Calculated properties

Compound  Case  Functional  Remark  Interatomic distance in the N–N bond [Å]  Highest harmonic vibrational frequency of the defect atoms (host fixed) [1/cm]  Average Bader effective charge of the N in question [e]
interstitially incorporated N₂ molecule in amorphous indium-zinc oxide (In:Zn molar ratio of 1:1)  charge 0, as an N2 molecule, with N bonded to no metal, and N bonded to no metal  r²SCAN  a learned potential made the glass  1.098  2343  -0.06
N₂_i molecule in a-In-Ga-Zn-O at an In:Ga:Zn atomic ratio of 2:3:1  charge 0, as an N2 molecule, with N bonded to no metal, and N bonded to no metal  r²SCAN  a learned potential made the glass  1.095  2365  -0.06
interstitially incorporated N₂ molecule in amorphous-phase Ga₂O₃  charge 0, as an N2 molecule, with N bonded to no metal, and N bonded to no metal  r²SCAN  a learned potential made the glass  1.092  2410  -0.04
an interstitial N2 molecule in amorphous InGaZnO4 of low density (4.75 g/cm³)  charge 0, as an N2 molecule, with N bonded to no metal, and N bonded to Zn at 2.37 Å  r²SCAN  a learned potential made the glass  1.092  2421  0.00
N₂_i molecule in a-In-Ga-Zn-O at an In:Ga:Zn atomic ratio of 5:1:3  charge 0, as an N2 molecule, with N bonded to no metal, and N bonded to no metal  r²SCAN  a learned potential made the glass  1.096  2366  -0.06
an interstitial N2 molecule in amorphous In-Ga oxide (In:Ga = 1:1)  charge 0, as an N2 molecule, with N bonded to no metal, and N bonded to no metal  r²SCAN  a learned potential made the glass  1.094  2388  -0.04
an interstitial N2 molecule in amorphous In-Ga-Zn oxide (In:Ga:Zn = 5:1:6)  charge 0, as an N2 molecule, with N bonded to Zn at 2.13 Å, and N bonded to In at 2.56 Å  r²SCAN  a learned potential made the glass  1.095  2360  -0.06
N₂_i molecule in a-In-Ga-Zn-O at an In:Ga:Zn atomic ratio of 2:2:1  charge 0, as an N2 molecule, with N bonded to no metal, and N bonded to no metal  r²SCAN  a learned potential made the glass  1.097  2355  -0.05
N₂_i molecule in a-In-Ga-Zn-O at an In:Ga:Zn atomic ratio of 1:4:1  charge 0, as an N2 molecule, with N bonded to no metal, and N bonded to no metal  r²SCAN  a learned potential made the glass  1.092  2402  -0.05
N₂_i molecule in a-In-Ga-Zn-O at an In:Ga:Zn atomic ratio of 2:1:2  charge 0, as an N2 molecule, with N bonded to no metal, and N bonded to Zn at 2.34 Å  r²SCAN  a learned potential made the glass  1.096  2351  -0.07
an interstitial N2 molecule in amorphous In-Zn oxide (In:Zn = 1:2)  charge 0, as an N2 molecule, with N bonded to no metal, and N bonded to Zn at 2.29 Å  r²SCAN  a learned potential made the glass  1.101  2286  -0.10
interstitially incorporated N₂ molecule in amorphous gallium-zinc oxide (Ga:Zn molar ratio of 1:1)  charge 0, as an N2 molecule, with N bonded to no metal, and N bonded to no metal  r²SCAN  a learned potential made the glass  1.092  2399  -0.05
interstitially incorporated N₂ molecule in amorphous indium-zinc oxide (In:Zn molar ratio of 1:5)  charge 0, as an N2 molecule, with N bonded to Zn at 2.26 Å, and N bonded to Zn at 2.44 Å  r²SCAN  a learned potential made the glass  1.096  2351  -0.07
an interstitial N2 molecule in amorphous In-Ga-Zn oxide (In:Ga:Zn = 3:2:1)  charge 0, as an N2 molecule, with N bonded to no metal, and N bonded to no metal  r²SCAN  a learned potential made the glass  1.096  2352  -0.06
N₂_i molecule in a-In-Ga-Zn-O at an In:Ga:Zn atomic ratio of 1:3:2  charge 0, as an N2 molecule, with N bonded to no metal, and N bonded to no metal  r²SCAN  a learned potential made the glass  1.094  2393  -0.04
interstitially incorporated N₂ molecule in amorphous indium-gallium oxide (In:Ga molar ratio of 2:1)  charge 0, as an N2 molecule, with N bonded to no metal, and N bonded to no metal  r²SCAN  a learned potential made the glass  1.095  2374  -0.06
an interstitial N2 molecule in amorphous In-Zn oxide (In:Zn = 1:3)  charge 0, as an N2 molecule, with N bonded to no metal, and N bonded to no metal  r²SCAN  a learned potential made the glass  1.099  2331  -0.06
N₂_i molecule in a-In-Ga-Zn-O at an In:Ga:Zn atomic ratio of 4:1:1  charge 0, as an N2 molecule, with N bonded to no metal, and N bonded to no metal  r²SCAN  a learned potential made the glass  1.095  2373  -0.06
N₂_i molecule in a-In-Ga-Zn-O at an In:Ga:Zn atomic ratio of 1:1:2  charge 0, as an N2 molecule, with N bonded to no metal, and N bonded to no metal  r²SCAN  a learned potential made the glass  1.096  2368  -0.04
interstitially incorporated N₂ molecule in amorphous gallium-zinc oxide (Ga:Zn molar ratio of 1:5)  charge 0, as an N2 molecule, with N bonded to no metal, and N bonded to no metal  r²SCAN  a learned potential made the glass  1.096  2368  -0.05